First-principles data

## NaCo(SO₄)F·2H₂O in P2₁/m, monoclinic
r2SCAN+U results
ΔHf: -1.59 eV/atom

## Hf3ZrO8 in P-1
r2SCAN results
ΔHf: -3.79 eV/atom

## Gd₄Ru₆O₁₉ in I23, cubic
r2SCAN results
ΔHf: -2.01 eV/atom

## Ag₂TeO₅ in Cc, monoclinic
r2SCAN results
ΔHf: -0.56 eV/atom

## RhAsO4 in I41md
r2SCAN results
ΔHf: -1.11 eV/atom

## PdGaF₆ in P-1, triclinic
r2SCAN results
ΔHf: -2.14 eV/atom

## ZnGa2Se2S2 in C2
r2SCAN results
ΔHf: -0.82 eV/atom

## Ba₃Ir₂H₁₂ in P-3m1, trigonal
r2SCAN results
ΔHf: -0.67 eV/atom

## ordered Hg₀.₂Cd₀.₈S in R3m, rhombohedral
r2SCAN+rVV10 results
ΔHf: -0.67 eV/atom

## Ba₂SnS₃F₂ in Pnma, orthorhombic
r2SCAN results
ΔHf: -2.46 eV/atom

## Ba₃MgRhO₆ in R-3c, rhombohedral
r2SCAN results
ΔHf: -2.43 eV/atom

## AgMoO₃F in P2₁/m, monoclinic
r2SCAN results
ΔHf: -1.81 eV/atom

## Na₃Sn₂ClF₆ in R-3c, rhombohedral
r2SCAN results
ΔHf: -2.57 eV/atom

## Tl₂SnO₃ in Pnma, orthorhombic
r2SCAN results
ΔHf: -1.29 eV/atom

## SnSb4Se7 in P-3m1
r2SCAN+rVV10 results
ΔHf: -0.30 eV/atom

## MgS in R3m
r2SCAN results
ΔHf: -1.65 eV/atom
experiment: MgS (niningerite, Fm-3m): formation enthalpy = -348 kJ/mol (298.15 K)

## Ca4P6N12S in I-43m
r2SCAN results
ΔHf: -1.17 eV/atom

## PbBi4Te7 in P-3m1
r2SCAN+rVV10 results
ΔHf: -0.31 eV/atom
experiment: formation enthalpy = -253 kJ/mol (298 K)

## BaNi₃V₂O₈(OH)₂ in R-3m, rhombohedral
r2SCAN+U results
ΔHf: -2.01 eV/atom

## Sr₃(AsO₄)₂ (tristrontium diarsenate) in R-3m, rhombohedral
r2SCAN results
ΔHf: -2.52 eV/atom
experiment: formation enthalpy = -800.7 kcal/mol (single crystal, 298 K)

## Li₄UO₅ in I4/m, tetragonal
r2SCAN results
ΔHf: -2.71 eV/atom
experiment: formation enthalpy = -2639.4 kJ/mol, or -2.7356 eV/atom (298.15 K, solution calorimetry)

## stannite-type copper magnesium tin selenide
r2SCAN results
ΔHf: -0.62 eV/atom

## Gd₂NiO₄ in I4/mmm, tetragonal
r2SCAN+U results
ΔHf: -2.93 eV/atom

## EuIr₂P₂ in P3₂21, trigonal
r2SCAN results
ΔHf: -1.09 eV/atom